First-principles data

We ran r²SCAN on VBiBa2O6 (No. 36) and found that its rigidity modulus is 16.8 GPa, its tensile modulus is 44.7 GPa, its Poisson's ratio is 0.33, its density is 5.56 g/cm^3, its bulk modulus B is 38.0 GPa and its universal anisotropic index is 2.2. We ran r²SCAN on La2Pt6Sn (C2/m) and found that its rigidity modulus is 44.4 GPa, its tensile modulus is 121 GPa, its Poisson's ratio is 0.36, its density is 14.4 g/cm^3, its bulk modulus B is 149 GPa and its universal anisotropic index is 0.35.